{"formula": "WReS4", "case": "2D form", "xc": "PBEsol", "vacuum work function [eV]": 4.37}
{"formula": "TiSe2", "case": "sheet, on the lattice of TiS2", "xc": "HSE06", "remark": "doubtful: this k-mesh is coarse for a metal", "vacuum work function [eV]": 5.18}
{"formula": "LaTe3", "case": "sheet, -0.5% biaxial strain in its plane", "xc": "PBE", "vacuum work function [eV]": 5.04}
{"formula": "C", "case": "sheet, +0.5% biaxial strain in its plane", "xc": "LDA", "vacuum work function [eV]": 4.68}